adsorbate-free Co(0001) surface, ordered monolayer of the sulfonic acid C6H6O3S (R-SO3H → RSO3* + ½ H2, R = phenyl), 3.17 × 10¹⁴ molecules/cm², 1 per cell; r2SCAN+rVV10 on rev-vdW-DF2 geometries (remark: not checked against measurements; uncertain by about 0.2 μB); change in spin moment of the ferromagnetic slab upon adsorption 0.4 μB per molecule
wurtzite AlN with Ca on 16.7% of the cation sites and Hf on 16.7% of the cation sites, (0001) film at -1% biaxial strain, one quasi-random Al32Ca8Hf8N48 cell, lowest unconstrained path found for polarization reversal in 48 formula units; r2SCAN+rVV10 (remark: not checked against measurements); polarization switching barrier 42.3 meV per formula unit